Zr$_{5}$Si$_{3}$–Si(100) interface, with Au segregated at the interface by r²SCAN → interfacial energy 0.80 J/m²